DFT results

| Crystal | Space group | System | observed | Method | Calculated minimum direct energy gap [eV] |
|---|---|---|---|---|---|
| ordered InSe0.25S0.75 | No. 8 | (100)-plane biaxial strain: +1% | - | r2SCAN | 0.900 |
| ordered Si0.5Ge0.25Sn0.25 | No. 160 | at 2 GPa | - | HSE06 | 0.683 |
| Sr2Nb2O7 | No. 12 | at the lattice parameters of Ca2Nb2O7 | unstrained Sr2Nb2O7 (layered perovskite, Cmc21): band gap = 3.9 eV | HSE06 | 5.748 |
| LaAuSe2 | Pnnm | on the lattice of LaAuS2 | - | PBEsol | 1.202 |
| Li2TiF6 | P-31m | - | - | r2SCAN | 5.326 |
| InGa2AlP4 | I-4 | - | - | GW (G₀W₀@PBEsol) | 2.270 |
| Cs2AuBr | No. 123 | - | - | HSE06 | 3.280 |
| MgO | No. 186 | - | MgO (rock salt, Fm-3m): band gap = 7.7 eV | HSE03 | 4.991 |
| AlB2N3 | No. 186 | - | - | HSE06 | 6.702 |
| Rb2WO2F4 | No. 12 | at the lattice parameters of K2WO2F4 | - | HSE06 | 4.245 |
| RbCsIn2Se4 | No. 187 | at the lattice parameters of RbCsSc2Se4 | - | r2SCAN+D3(BJ)+SOC | 1.923 |
| MgPb3SnS5 | R3m | -1.2% uniaxial strain along [0001] | - | TASK | 1.267 |